Q: What does PBEsol+U give for CsK2CoO2 (I4/mmm)?
A: The largest spin moment on one atom is 1.845 μB.

Task: estimate the r2SCAN meta-GGA result for a (001)-oriented Li2AuSn2 surface (I4_1/amd, No. 141) (4.9 Å film).
Answer: surface energy 0.87 J/m2